formula  system  theory  remark  result
reaction [Ti(C5H7O2)(OH)(H2O)3]²⁺ + C5H8O2 ⇌ [Ti(C5H7O2)2(H2O)2]²⁺ + 2 H2O in aqueous solution  ligand, in any protonation state: acetylacetonate  r²SCAN-D4/SMD//B3LYP-D4 with 12 explicit outer waters  not checked against measurements, and ωB97M-V/SMD's mean absolute error on binding constants is 2.5 log units  decadic logarithm of Keq at 25 °C 3.5
complexation of aqueous [CrO2(OH)2] by C4H6O6 to form [CrO2(C4H5O6)(OH)] with loss of H2O  ligand, in any protonation state: L-tartrate  PBE0-D3(BJ)/SMD//B3LYP-D4 with no outer waters  not checked against measurements, and ωB97M-V/SMD's mean absolute error on binding constants is 9.3 log units  decadic logarithm of Keq at 25 °C -1.6
the aqueous equilibrium [Ge(OH)4] + C6H6O3 ⇌ [Ge(C6H5O3)(OH)3(H2O)]  ligand, in any protonation state: maltolate  ωB97M-V/C-PCM//B3LYP-D4 with no outer waters  not checked against measurements, and ωB97M-V/SMD's mean absolute error on binding constants is 9.3 log units  decadic logarithm of Keq at 25 °C -0.8
the aqueous equilibrium [MoO2(C2HO4)2(H2O)] + C2H2O4 ⇌ [MoO2(C2HO4)2(C2H2O4)] + H2O  ligand, in any protonation state: oxalate  ωB97M-V/SMD//B3LYP-D4 with no outer waters  not checked against measurements, and ωB97M-V/SMD's mean absolute error on binding constants is 9.3 log units  decadic logarithm of Keq at 25 °C -3.6; ΔrG⦵(25 °C) 20.3 kJ mol⁻¹
aqueous reaction [Sb(OH)6]⁻ + C6H6O2 → [Sb(C6H4O2)(OH)4]⁻ + 2 H2O  ligand, in any protonation state: catecholate  DLPNO-CCSD(T)/CBS//B3LYP-D4 plus ωB97M-V/SMD solvation with no outer waters  not checked against measurements, and ωB97M-V/SMD's mean absolute error on binding constants is 9.3 log units  decadic logarithm of Keq at 25 °C 8.1
the aqueous equilibrium [TeO(C2H4NO2)(OH)4]⁻ + C2H5NO2 ⇌ [TeO2(C2H4NO2)2(OH)]⁻ + 2 H2O  ligand, in any protonation state: glycinate  r²SCAN-D4/SMD//B3LYP-D4 with no outer waters  not checked against measurements, and ωB97M-V/SMD's mean absolute error on binding constants is 9.3 log units  decadic logarithm of Keq at 25 °C -6.8
reaction [TeO(OH)2(H2O)2] + C6H6O2 ⇌ [Te(C6H4O2)(OH)2(H2O)] + 2 H2O in aqueous solution  ligand, in any protonation state: catecholate  r²SCAN-D4/SMD//B3LYP-D4 with 12 explicit outer waters  not checked against measurements, and ωB97M-V/SMD's mean absolute error on binding constants is 2.5 log units  decadic logarithm of Keq at 25 °C 0.7
C4H6O5 binding to [TiO(H2O)5]²⁺ in water (giving [TiO(C4H6O5)(H2O)4]²⁺ + H2O)  ligand, in any protonation state: L-malate  PBE0-D3(BJ)/SMD//B3LYP-D4 with 12 explicit outer waters  not checked against measurements, and ωB97M-V/SMD's mean absolute error on binding constants is 2.5 log units  decadic logarithm of Keq at 25 °C -0.1
reaction [Zr(OH)2(H2O)6]²⁺ + C4H6O5 ⇌ [Zr(C4H4O5)(H2O)5]²⁺ + 3 H2O in aqueous solution  ligand, in any protonation state: L-malate  LC-ωPBE-D3(BJ)/SMD//B3LYP-D4 with no outer waters  not checked against measurements, and ωB97M-V/SMD's mean absolute error on binding constants is 9.3 log units  decadic logarithm of Keq at 25 °C 9.7
complexation of aqueous [Zr(OH)4(H2O)2] by C7H6O3 to form [Zr(C7H5O3)(OH)3(H2O)2] with loss of H2O  ligand, in any protonation state: salicylate  r²SCAN-D4/SMD//B3LYP-D4 with no outer waters  not checked against measurements, and ωB97M-V/SMD's mean absolute error on binding constants is 9.3 log units  decadic logarithm of Keq at 25 °C 6.6
reaction [Hf(OH)4(H2O)2] + C6H9NO6 ⇌ [Hf(C6H6NO6)(OH)(H2O)3] + 2 H2O in aqueous solution  ligand, in any protonation state: nitrilotriacetate  ωB97M-V/SMD//B3LYP-D4 with 12 explicit outer waters  not checked against measurements, and ωB97M-V/SMD's mean absolute error on binding constants is 2.5 log units; a structure keeps a stray imaginary mode  decadic logarithm of Keq at 25 °C 18.6; ΔrG⦵(25 °C) -106.4 kJ mol⁻¹
the aqueous equilibrium [Ge(C2O4)(OH)3(H2O)]⁻ + C2H2O4 ⇌ [Ge(C2O4)2(OH)(H2O)]⁻ + 2 H2O  ligand, in any protonation state: oxalate  LC-ωPBE-D3(BJ)/SMD//B3LYP-D4 with no outer waters  not checked against measurements, and ωB97M-V/SMD's mean absolute error on binding constants is 9.3 log units  decadic logarithm of Keq at 25 °C 9.9
addition of C6H6O3 to [MoO3(OH)]⁻ in water to give [MoO3(C6H5O3)(H2O)]⁻  ligand, in any protonation state: maltolate  ωB97M-V/C-PCM//B3LYP-D4 with no outer waters  not checked against measurements, and ωB97M-V/SMD's mean absolute error on binding constants is 9.3 log units  decadic logarithm of Keq at 25 °C -1.9
reaction [Hf(C2H3O2)(OH)5]²⁻ + C2H4O2 ⇌ [Hf(C2H3O2)2(OH)4]²⁻ + H2O in aqueous solution  ligand, in any protonation state: acetate  PBE0-D3(BJ)/SMD//B3LYP-D4 with no outer waters  not checked against measurements, and ωB97M-V/SMD's mean absolute error on binding constants is 9.3 log units  decadic logarithm of Keq at 25 °C 5.5
complexation of aqueous [TeF2(OH)2(H2O)] by HF to form [TeF3(OH)(H2O)] with loss of H2O  -  PBE0-D3(BJ)/SMD//B3LYP-D4 with 12 explicit outer waters  not checked against measurements, and ωB97M-V/SMD's mean absolute error on binding constants is 2.5 log units  decadic logarithm of Keq at 25 °C -1.1
aqueous equilibrium [MoO3(HPO4)]²⁻ + H3PO4 + H2O ⇌ [MoO2(HPO4)(H2PO4)(OH)(H2O)]²⁻  ligand, in any protonation state: phosphate  ωB97M-V/SMD//B3LYP-D4 with 12 explicit outer waters  not checked against measurements, and ωB97M-V/SMD's mean absolute error on binding constants is 2.5 log units  decadic logarithm of Keq at 25 °C 2.0; ΔrG⦵(25 °C) -11.2 kJ mol⁻¹
[ReO3(OH)(H2O)](aq) + C2H2O4 ⇌ [ReO3(C2HO4)(H2O)2](aq)  ligand, in any protonation state: oxalate  ωB97M-V/C-PCM//B3LYP-D4 with no outer waters  not checked against measurements, and ωB97M-V/SMD's mean absolute error on binding constants is 9.3 log units  decadic logarithm of Keq at 25 °C -3.3
reaction [Ge(OH)6]²⁻ + C6H6O3 ⇌ [Ge(C6H5O3)(OH)5]²⁻ + H2O in aqueous solution  ligand, in any protonation state: maltolate  ωB97M-V/SMD//B3LYP-D4 with no outer waters  not checked against measurements, and ωB97M-V/SMD's mean absolute error on binding constants is 9.3 log units  decadic logarithm of Keq at 25 °C 2.0; ΔrG⦵(25 °C) -11.2 kJ mol⁻¹
complexation of aqueous [Hf(OH)4(H2O)2] by C4H7NO4 to form [Hf(C4H5NO4)(OH)2(H2O)3] with loss of H2O  ligand, in any protonation state: iminodiacetate  r²SCAN-D4/SMD//B3LYP-D4 with 12 explicit outer waters  not checked against measurements, and ωB97M-V/SMD's mean absolute error on binding constants is 2.5 log units  decadic logarithm of Keq at 25 °C 9.8
aqueous reaction [TaO(OH)4(H2O)]⁻ + C6H5NO2 → [TaO(C6H4NO2)(OH)3]⁻ + 2 H2O  ligand, in any protonation state: picolinate  ωB97M-V/SMD//B3LYP-D4 with 12 explicit outer waters  not checked against measurements, and ωB97M-V/SMD's mean absolute error on binding constants is 2.5 log units  decadic logarithm of Keq at 25 °C 6.0; ΔrG⦵(25 °C) -34.0 kJ mol⁻¹
the aqueous equilibrium [Mo(OH)4(H2O)2] + C4H6O6 ⇌ [Mo(C4H3O6)(OH)(H2O)2] + 3 H2O  ligand, in any protonation state: L-tartrate  ωB97M-V/SMD//B3LYP-D4 with no outer waters  not checked against measurements, and ωB97M-V/SMD's mean absolute error on binding constants is 9.3 log units  decadic logarithm of Keq at 25 °C 12.0; ΔrG⦵(25 °C) -68.7 kJ mol⁻¹
reaction [TiO(H2O)5]²⁺ + C6H6O3 ⇌ [Ti(C6H5O3)(OH)(H2O)3]²⁺ + 2 H2O in aqueous solution  ligand, in any protonation state: maltolate  ωB97M-V/SMD//B3LYP-D4 with 12 explicit outer waters plus a DLPNO-CCSD(T) correction found without them  not checked against measurements, and ωB97M-V/SMD's mean absolute error on binding constants is 2.5 log units  decadic logarithm of Keq at 25 °C -1.6
complexation of aqueous [Ru(OH)4(H2O)2] by C2H4O2 to form [Ru(C2H3O2)(OH)3(H2O)2] with loss of H2O  ligand, in any protonation state: acetate  PBE0-D3(BJ)/SMD//B3LYP-D4 with no outer waters  not checked against measurements, and ωB97M-V/SMD's mean absolute error on binding constants is 9.3 log units  decadic logarithm of Keq at 25 °C 5.1
formation of [TiO(C2H4O2)(OH)2]²⁻ and 2 H2O from [TiO(OH)4]²⁻ and C2H6O2 in aqueous solution  ligand, in any protonation state: ethylene glycol  r²SCAN-D4/SMD//B3LYP-D4 with no outer waters  not checked against measurements, and ωB97M-V/SMD's mean absolute error on binding constants is 9.3 log units  decadic logarithm of Keq at 25 °C 3.2